Q: What does r2SCAN+rVV10 give for the reaction MoCl5 → MoCl4* + Cl* at a full inhibitor layer of phenylphosphonic acid (bound by PhPO3H2 → PC6H6O3* + ½ H2; 4.5 per nm²) on clean TiN(100) surface (1.78 nm² cell)?
A: The transition-state Bader charge of the reacting Ti atom is 1.97 e, the transition-state Bader charge of the reacting Mo atom is 1.66 e and the transition-state Bader charge of the reacting Cl atom is -0.67 e.